| Compound | Space group | System | Theory | Remark | Calculated highest occupied to lowest unoccupied eigenvalue gap [eV] |
|---|---|---|---|---|---|
| PdTe2 | Pa-3 | - | hybrid DFT (HSE06) | doubtful | 0.171 |
| ordered In0.375Ga0.625N | P3m1, no. 156 | - | DFT (PBEsol) | - | 0.176 |
| Ge2Si | Pm, no. 6 | neutral missing Si atom (site 4 of 4), 24-atom supercell | vdW-DF-cx | - | 0.000 |
| Pb5Sn2S4Se3 | C2 | - | HSE03 | doubtful: the step to a band edge, which was taken from another method's bands, may not hold here | 0.000 |
| ordered Sn0.25Ge0.375Si0.375 | P3m1, no. 156 | - | hybrid DFT (HSE06) | - | 0.087 |
| IrCo3Si4 | R3 | Ge substituting for Si (next to 6 Co, 1 Ir and 6 Si), 6.25% Ge | MS2 | - | 0.000 |
| ordered W0.5Mo0.5O2 | P-6m2, no. 187 | neutral F interstitial, 24-atom supercell | mBJ | - | 0.000 |
| Ta2O5 | Pmmn, no. 59 | N incorporated on the O sublattice (site 3 of 3), doped with 10% nitrogen | DFT (LDA) | - | 0.000 |
| In5GaPAs5 | P3m1 | neutral As-on-In antisite (site 5 of 5), 36-atom cell | DFT (PBEsol) | - | 0.000 |
| ordered Ge0.9375Si0.0625 | P3m1, no. 156 | neutral missing Ge atom (site 6 of 15), 48-atom supercell | DFT (PBE) | - | 0.000 |
| Bi3SbTe6 | P1 | As substituting for Te (site 1 of 6), 1 in 18 | PBE+D3(BJ) | - | 0.000 |
| ordered Ga0.5Al0.5P0.5Sb0.5 | P3m1, no. 156 | Hg incorporated on the Al sublattice, doped with 25% mercury | PBE+D3(BJ) | - | 0.000 |
| ordered Sn0.5Si0.5C | P3m1, no. 156 | neutral missing C atom (site 4 of 6), 36-atom supercell | DFT (PBE) | - | 0.000 |
| ordered InSb0.5As0.25P0.25 | P-42m, no. 111 | neutral antisite In on the As sublattice, 32-atom supercell | DFT (PBE) | - | 0.000 |
| InAlS3 | R3c | Sb substituting for S, 1 in 18 | PBE+D3(BJ) | - | 0.000 |
| ordered Ta0.75Nb0.25N | Cmm2, no. 35 | S incorporated on the N sublattice (next to 2 Nb and 4 Ta), doped with 25% sulfur | r²SCAN+SOC | - | 0.000 |